Relaxed structures from a DFT study of a kink in the step along [1-10] on the (110) surface of Rh (Fm-3m); unreconstructed, from the vicinal (10 11 -2) surface with kinks 10.7 Å apart and terraces 9.9 Å wide

They can include metastable forms, forms that only their symmetry keeps from distorting, and reference structures, such as a clean host or a free molecule. Many lattices were held, and may come from another functional.

A slab (98 Rh atoms), relaxed in PBEsol:
98
Lattice="11.322 0 0 1.887 9.435 0 0 0 24.2" pbc="T T F"
Rh 6.867 4.452 6.155
Rh 4.395 5.316 6.272
Rh 1.894 6.198 6.389
Rh 10.677 7.088 6.51
Rh 8.173 7.972 6.616
Rh 5.657 8.86 6.74
Rh 1.253 0.306 6.868
Rh 10.063 1.182 6.991
Rh 7.553 2.101 7.08
Rh 5.034 2.963 7.189
Rh 2.513 3.85 7.308
Rh 11.33 4.733 7.427
Rh 8.809 5.588 7.497
Rh 6.291 6.499 7.616
Rh 3.773 7.374 7.754
Rh 12.576 8.244 7.872
Rh 10.055 9.146 7.988
Rh 5.658 0.59 8.109
Rh 3.148 1.473 8.228
Rh 0.633 2.348 8.356
Rh 9.453 3.224 8.478
Rh 6.935 4.092 8.667
Rh 4.407 4.978 8.806
Rh 1.894 5.86 8.923
Rh 10.696 6.729 9.037
Rh 8.18 7.607 9.154
Rh 5.665 8.489 9.275
Rh 3.145 9.364 9.403
Rh 10.065 0.805 9.524
Rh 7.549 1.679 9.661
Rh 5.028 2.555 9.79
Rh 2.511 3.437 9.909
Rh 11.319 4.319 10.03
Rh 8.808 5.203 10.151
Rh 6.295 6.087 10.284
Rh 3.778 6.967 10.429
Rh 12.588 7.851 10.558
Rh 10.072 8.732 10.669
Rh 5.664 0.174 10.79
Rh 3.145 1.066 10.917
Rh 0.628 1.946 11.036
Rh 9.436 2.829 11.155
Rh 6.919 3.705 11.285
Rh 4.403 4.582 11.413
Rh 1.885 5.463 11.537
Rh 10.691 6.342 11.655
Rh 8.177 7.229 11.778
Rh 5.661 8.114 11.911
Rh 3.148 8.995 12.038
Rh 10.061 0.44 12.162
Rh 7.548 1.321 12.289
Rh 5.032 2.206 12.422
Rh 2.518 3.093 12.545
Rh 11.324 3.972 12.663
Rh 8.806 4.853 12.787
Rh 6.29 5.73 12.915
Rh 3.773 6.606 13.045
Rh 12.581 7.489 13.164
Rh 10.064 8.369 13.283
Rh 7.545 9.261 13.41
Rh 3.137 0.703 13.531
Rh 0.621 1.584 13.642
Rh 9.431 2.468 13.771
Rh 6.914 3.348 13.916
Rh 4.401 4.232 14.049
Rh 1.89 5.116 14.17
Rh 10.698 5.998 14.291
Rh 8.181 6.88 14.41
Rh 5.66 7.756 14.539
Rh 3.144 8.63 14.676
Rh 10.064 0.071 14.797
Rh 7.544 0.946 14.925
Rh 5.029 1.828 15.046
Rh 2.513 2.706 15.163
Rh 11.315 3.575 15.277
Rh 8.802 4.457 15.394
Rh 6.274 5.343 15.533
Rh 3.756 6.211 15.722
Rh 12.576 7.087 15.844
Rh 10.061 7.962 15.972
Rh 7.551 8.845 16.091
Rh 3.154 0.289 16.212
Rh 0.633 1.191 16.328
Rh 9.436 2.061 16.446
Rh 6.918 2.936 16.584
Rh 4.4 3.847 16.703
Rh 1.879 4.702 16.773
Rh 10.696 5.585 16.892
Rh 8.175 6.472 17.011
Rh 5.656 7.334 17.12
Rh 3.146 8.253 17.209
Rh 11.956 9.129 17.332
Rh 7.552 0.575 17.46
Rh 5.036 1.463 17.584
Rh 2.532 2.347 17.69
Rh 11.315 3.237 17.811
Rh 8.814 4.119 17.928
Rh 6.342 4.983 18.045

A slab (75 Rh atoms), relaxed in PBEsol:
75
Lattice="11.322 0 0 1.887 9.435 0 0 0 21.3" pbc="T T F"
Rh 10.025 5.157 6.156
Rh 7.55 6.019 6.274
Rh 5.046 6.897 6.386
Rh 2.496 7.779 6.509
Rh 11.318 8.66 6.615
Rh 6.919 0.114 6.737
Rh 4.401 1.004 6.864
Rh 1.888 1.878 6.984
Rh 10.708 2.8 7.066
Rh 8.184 3.654 7.173
Rh 5.661 4.539 7.293
Rh 3.158 5.427 7.417
Rh 11.959 6.277 7.515
Rh 9.438 7.193 7.628
Rh 6.915 8.071 7.749
Rh 4.393 8.94 7.861
Rh 11.311 0.402 7.975
Rh 8.804 1.28 8.093
Rh 6.291 2.163 8.217
Rh 3.779 3.037 8.35
Rh 1.276 3.908 8.475
Rh 10.077 4.781 8.663
Rh 7.549 5.66 8.798
Rh 5.031 6.543 8.919
Rh 2.514 7.41 9.046
Rh 11.324 8.291 9.167
Rh 8.805 9.169 9.286
Rh 4.4 0.612 9.412
Rh 1.887 1.491 9.533
Rh 10.693 2.367 9.662
Rh 8.172 3.246 9.788
Rh 5.655 4.132 9.912
Rh 3.138 5.015 10.039
Rh 11.948 5.897 10.165
Rh 9.433 6.783 10.29
Rh 6.917 7.664 10.408
Rh 4.404 8.558 10.541
Rh 0 0 10.65
Rh 8.805 0.877 10.759
Rh 6.292 1.771 10.892
Rh 3.776 2.652 11.01
Rh 1.261 3.538 11.135
Rh 10.071 4.42 11.261
Rh 7.554 5.303 11.388
Rh 5.037 6.189 11.512
Rh 2.516 7.068 11.638
Rh 11.322 7.944 11.767
Rh 8.809 8.823 11.888
Rh 4.404 0.266 12.014
Rh 1.885 1.144 12.133
Rh 10.695 2.025 12.254
Rh 8.178 2.892 12.381
Rh 5.66 3.775 12.502
Rh 3.132 4.654 12.637
Rh 11.933 5.527 12.825
Rh 9.43 6.398 12.95
Rh 6.918 7.272 13.083
Rh 4.405 8.155 13.207
Rh 1.898 9.033 13.325
Rh 8.816 0.495 13.439
Rh 6.294 1.364 13.551
Rh 3.771 2.242 13.672
Rh 1.25 3.158 13.785
Rh 10.051 4.008 13.883
Rh 7.548 4.896 14.007
Rh 5.025 5.781 14.127
Rh 2.501 6.635 14.234
Rh 11.321 7.557 14.316
Rh 8.808 8.431 14.436
Rh 6.29 9.321 14.563
Rh 1.891 0.775 14.685
Rh 10.713 1.656 14.791
Rh 8.163 2.538 14.914
Rh 5.659 3.416 15.026
Rh 3.184 4.278 15.144
